First-principles data

With Boltzmann equation in r2SCAN, we obtain for α-Al4SiC4 a share of the lattice thermal conductivity that is tunnelling between modes in r2SCAN at 300 K of 1.18 %, a ratio of the best direction's lattice thermal conductivity to the worst's at 300 K by the Boltzmann equation in r2SCAN of 1.60, a lattice thermal conductivity in its worst direction at 300 K by the Boltzmann equation in r2SCAN of 20.25 W/(m K), a mean width of the phonons, as a share of their frequency, in r2SCAN at 300 K of 0.9 % and a mean lattice thermal conductivity at 300 K by the Boltzmann equation in r2SCAN of 28.31 W/(m K). With Boltzmann equation in r2SCAN, we obtain for Al2Si2O7 (P21/c) a share of the lattice thermal conductivity that is tunnelling between modes in r2SCAN at 300 K of 2.73 %, a ratio of the best direction's lattice thermal conductivity to the worst's at 300 K by the Boltzmann equation in r2SCAN of 1.26, a lattice thermal conductivity in its worst direction at 300 K by the Boltzmann equation in r2SCAN of 16.84 W/(m K), a mean width of the phonons, as a share of their frequency, in r2SCAN at 300 K of 1.0 % and a mean lattice thermal conductivity at 300 K by the Boltzmann equation in r2SCAN of 18.98 W/(m K). Calculations on zinc blende MgS with Boltzmann equation in r2SCAN yield a share of the lattice thermal conductivity that is tunnelling between modes in r2SCAN at 300 K of 0.41 %, a ratio of the best direction's lattice thermal conductivity to the worst's at 300 K by the Boltzmann equation in r2SCAN of 1.00, a lattice thermal conductivity in its worst direction at 300 K by the Boltzmann equation in r2SCAN of 43.29 W/(m K), a mean width of the phonons, as a share of their frequency, in r2SCAN at 300 K of 0.6 % and a mean lattice thermal conductivity at 300 K by the Boltzmann equation in r2SCAN of 43.29 W/(m K). Calculations on Cs2TcF6 (P-3m1) with Boltzmann equation in r2SCAN yield a share of the lattice thermal conductivity that is tunnelling between modes in r2SCAN at 300 K of 17.25 % and a mean width of the phonons, as a share of their frequency, in r2SCAN at 300 K of 6.7 %. With Boltzmann equation in r2SCAN, we obtain for NdPdBi (F-43m) a share of the lattice thermal conductivity that is tunnelling between modes in r2SCAN at 300 K of 0.75 %, a ratio of the best direction's lattice thermal conductivity to the worst's at 300 K by the Boltzmann equation in r2SCAN of 1.00, a lattice thermal conductivity in its worst direction at 300 K by the Boltzmann equation in r2SCAN of 4.74 W/(m K), a mean width of the phonons, as a share of their frequency, in r2SCAN at 300 K of 0.9 % and a mean lattice thermal conductivity at 300 K by the Boltzmann equation in r2SCAN of 4.74 W/(m K). With Boltzmann equation in r2SCAN, we obtain for chalcopyrite AgGaS2 a share of the lattice thermal conductivity that is tunnelling between modes in r2SCAN at 300 K of 11.75 %, a ratio of the best direction's lattice thermal conductivity to the worst's at 300 K by the Boltzmann equation in r2SCAN of 1.14, a lattice thermal conductivity in its worst direction at 300 K by the Boltzmann equation in r2SCAN of 0.94 W/(m K), a mean width of the phonons, as a share of their frequency, in r2SCAN at 300 K of 3.6 % and a mean lattice thermal conductivity at 300 K by the Boltzmann equation in r2SCAN of 1.03 W/(m K). In the lab, it shows a thermal conductivity of 1.4 W/(m K) (chalcopyrite). With Boltzmann equation in r2SCAN, we obtain for BaCaSi (Pnma) a share of the lattice thermal conductivity that is tunnelling between modes in r2SCAN at 300 K of 5.46 %, a ratio of the best direction's lattice thermal conductivity to the worst's at 300 K by the Boltzmann equation in r2SCAN of 1.25, a lattice thermal conductivity in its worst direction at 300 K by the Boltzmann equation in r2SCAN of 1.82 W/(m K), a mean width of the phonons, as a share of their frequency, in r2SCAN at 300 K of 2.0 % and a mean lattice thermal conductivity at 300 K by the Boltzmann equation in r2SCAN of 2.02 W/(m K). With Boltzmann equation in r2SCAN, we obtain for Mg3IrO6 (R-3) a share of the lattice thermal conductivity that is tunnelling between modes in r2SCAN at 300 K of 11.26 % and a mean width of the phonons, as a share of their frequency, in r2SCAN at 300 K of 2.5 %. Calculations on Ho3GaS6 (Cmc21) with Boltzmann equation in r2SCAN yield a share of the lattice thermal conductivity that is tunnelling between modes in r2SCAN at 300 K of 6.35 %, a ratio of the best direction's lattice thermal conductivity to the worst's at 300 K by the Boltzmann equation in r2SCAN of 1.44, a lattice thermal conductivity in its worst direction at 300 K by the Boltzmann equation in r2SCAN of 2.56 W/(m K), a mean width of the phonons, as a share of their frequency, in r2SCAN at 300 K of 1.6 % and a mean lattice thermal conductivity at 300 K by the Boltzmann equation in r2SCAN of 3.28 W/(m K). Calculations on MgCdO2 (R-3m) with Boltzmann equation in r2SCAN yield a share of the lattice thermal conductivity that is tunnelling between modes in r2SCAN at 300 K of 3.80 %, a ratio of the best direction's lattice thermal conductivity to the worst's at 300 K by the Boltzmann equation in r2SCAN of 1.12, a lattice thermal conductivity in its worst direction at 300 K by the Boltzmann equation in r2SCAN of 8.11 W/(m K), a mean width of the phonons, as a share of their frequency, in r2SCAN at 300 K of 2.5 % and a mean lattice thermal conductivity at 300 K by the Boltzmann equation in r2SCAN of 8.74 W/(m K). Calculations on monoclinic Sr2SiO4 with Boltzmann equation in r2SCAN yield a share of the lattice thermal conductivity that is tunnelling between modes in r2SCAN at 300 K of 23.34 %, a ratio of the best direction's lattice thermal conductivity to the worst's at 300 K by the Boltzmann equation in r2SCAN of 1.57, a lattice thermal conductivity in its worst direction at 300 K by the Boltzmann equation in r2SCAN of 1.50 W/(m K), a mean width of the phonons, as a share of their frequency, in r2SCAN at 300 K of 3.3 % and a mean lattice thermal conductivity at 300 K by the Boltzmann equation in r2SCAN of 1.85 W/(m K). With Boltzmann equation in r2SCAN, we obtain for BaTi2O5 (C2) a share of the lattice thermal conductivity that is tunnelling between modes in r2SCAN at 300 K of 25.79 %, a ratio of the best direction's lattice thermal conductivity to the worst's at 300 K by the Boltzmann equation in r2SCAN of 1.33, a lattice thermal conductivity in its worst direction at 300 K by the Boltzmann equation in r2SCAN of 2.32 W/(m K), a mean width of the phonons, as a share of their frequency, in r2SCAN at 300 K of 3.7 % and a mean lattice thermal conductivity at 300 K by the Boltzmann equation in r2SCAN of 2.73 W/(m K). Experimentally, BaTi2O5 (C2) has a thermal conductivity of 0.0302 W/(cm K) (328.3 K). Calculations on Zn4Ge2O7(O3) (Imm2) with Boltzmann equation in r2SCAN yield a share of the lattice thermal conductivity that is tunnelling between modes in r2SCAN at 300 K of 5.28 %, a ratio of the best direction's lattice thermal conductivity to the worst's at 300 K by the Boltzmann equation in r2SCAN of 1.32, a lattice thermal conductivity in its worst direction at 300 K by the Boltzmann equation in r2SCAN of 4.52 W/(m K), a mean width of the phonons, as a share of their frequency, in r2SCAN at 300 K of 2.5 % and a mean lattice thermal conductivity at 300 K by the Boltzmann equation in r2SCAN of 5.08 W/(m K). Calculations on pyrite-type MgSe2 with Boltzmann equation in r2SCAN yield a share of the lattice thermal conductivity that is tunnelling between modes in r2SCAN at 300 K of 2.39 %, a ratio of the best direction's lattice thermal conductivity to the worst's at 300 K by the Boltzmann equation in r2SCAN of 1.00, a lattice thermal conductivity in its worst direction at 300 K by the Boltzmann equation in r2SCAN of 6.41 W/(m K), a mean width of the phonons, as a share of their frequency, in r2SCAN at 300 K of 1.2 % and a mean lattice thermal conductivity at 300 K by the Boltzmann equation in r2SCAN of 6.41 W/(m K). With Boltzmann equation in r2SCAN, we obtain for MnScO3 (P21/c) a share of the lattice thermal conductivity that is tunnelling between modes in r2SCAN at 300 K of 26.87 % and a mean width of the phonons, as a share of their frequency, in r2SCAN at 300 K of 3.5 %. With Boltzmann equation in r2SCAN, we obtain for kesterite Ag2ZnSnTe4 a share of the lattice thermal conductivity that is tunnelling between modes in r2SCAN at 300 K of 4.71 %, a ratio of the best direction's lattice thermal conductivity to the worst's at 300 K by the Boltzmann equation in r2SCAN of 1.02, a lattice thermal conductivity in its worst direction at 300 K by the Boltzmann equation in r2SCAN of 1.66 W/(m K), a mean width of the phonons, as a share of their frequency, in r2SCAN at 300 K of 3.9 % and a mean lattice thermal conductivity at 300 K by the Boltzmann equation in r2SCAN of 1.69 W/(m K). With Boltzmann equation in r2SCAN, we obtain for BaNb8O14 (Pbam) a share of the lattice thermal conductivity that is tunnelling between modes in r2SCAN at 300 K of 6.90 %, a ratio of the best direction's lattice thermal conductivity to the worst's at 300 K by the Boltzmann equation in r2SCAN of 1.46, a lattice thermal conductivity in its worst direction at 300 K by the Boltzmann equation in r2SCAN of 5.38 W/(m K), a mean width of the phonons, as a share of their frequency, in r2SCAN at 300 K of 1.2 % and a mean lattice thermal conductivity at 300 K by the Boltzmann equation in r2SCAN of 6.52 W/(m K). Calculations on Cu2ZnGeTe3S (Cm) with Boltzmann equation in r2SCAN yield a share of the lattice thermal conductivity that is tunnelling between modes in r2SCAN at 300 K of 1.05 % and a mean width of the phonons, as a share of their frequency, in r2SCAN at 300 K of 1.5 %. Calculations on BaSn3O4 (P-62c) with Boltzmann equation in r2SCAN yield a share of the lattice thermal conductivity that is tunnelling between modes in r2SCAN at 300 K of 5.15 %, a ratio of the best direction's lattice thermal conductivity to the worst's at 300 K by the Boltzmann equation in r2SCAN of 3.76, a lattice thermal conductivity in its worst direction at 300 K by the Boltzmann equation in r2SCAN of 1.84 W/(m K), a mean width of the phonons, as a share of their frequency, in r2SCAN at 300 K of 2.6 % and a mean lattice thermal conductivity at 300 K by the Boltzmann equation in r2SCAN of 3.54 W/(m K). Calculations on Cu2SiS3 (Cmc21) with Boltzmann equation in r2SCAN yield a share of the lattice thermal conductivity that is tunnelling between modes in r2SCAN at 300 K of 1.90 %, a ratio of the best direction's lattice thermal conductivity to the worst's at 300 K by the Boltzmann equation in r2SCAN of 1.12, a lattice thermal conductivity in its worst direction at 300 K by the Boltzmann equation in r2SCAN of 5.76 W/(m K), a mean width of the phonons, as a share of their frequency, in r2SCAN at 300 K of 3.0 % and a mean lattice thermal conductivity at 300 K by the Boltzmann equation in r2SCAN of 6.01 W/(m K). In the lab, Cu2SiS3 (Cmc21) shows a thermal conductivity of 2.3 W/(m K) (high-temperature allotrope, polycrystal, 298 K). With Boltzmann equation in r2SCAN, we obtain for BaSr2O3 (P-3m1) a share of the lattice thermal conductivity that is tunnelling between modes in r2SCAN at 300 K of 6.23 %, a ratio of the best direction's lattice thermal conductivity to the worst's at 300 K by the Boltzmann equation in r2SCAN of 1.02, a lattice thermal conductivity in its worst direction at 300 K by the Boltzmann equation in r2SCAN of 4.15 W/(m K), a mean width of the phonons, as a share of their frequency, in r2SCAN at 300 K of 3.8 % and a mean lattice thermal conductivity at 300 K by the Boltzmann equation in r2SCAN of 4.21 W/(m K). With Boltzmann equation in r2SCAN, we obtain for Ba6ThO8 (Fm-3m) a share of the lattice thermal conductivity that is tunnelling between modes in r2SCAN at 300 K of 23.8 %, a ratio of the best direction's lattice thermal conductivity to the worst's at 300 K by the Boltzmann equation in r2SCAN of 1.00, a lattice thermal conductivity in its worst direction at 300 K by the Boltzmann equation in r2SCAN of 1.60 W/(m K), a mean width of the phonons, as a share of their frequency, in r2SCAN at 300 K of 7.9 % and a mean lattice thermal conductivity at 300 K by the Boltzmann equation in r2SCAN of 1.60 W/(m K). With Boltzmann equation in r2SCAN, we obtain for MgAl10O16 (R3m) a share of the lattice thermal conductivity that is tunnelling between modes in r2SCAN at 300 K of 6.02 %, a ratio of the best direction's lattice thermal conductivity to the worst's at 300 K by the Boltzmann equation in r2SCAN of 1.03, a lattice thermal conductivity in its worst direction at 300 K by the Boltzmann equation in r2SCAN of 25.18 W/(m K), a mean width of the phonons, as a share of their frequency, in r2SCAN at 300 K of 0.8 % and a mean lattice thermal conductivity at 300 K by the Boltzmann equation in r2SCAN of 25.75 W/(m K). Calculations on Gd5Y3O12 (I212121) with Boltzmann equation in r2SCAN yield a share of the lattice thermal conductivity that is tunnelling between modes in r2SCAN at 300 K of 5.79 % and a mean width of the phonons, as a share of their frequency, in r2SCAN at 300 K of 1.5 %.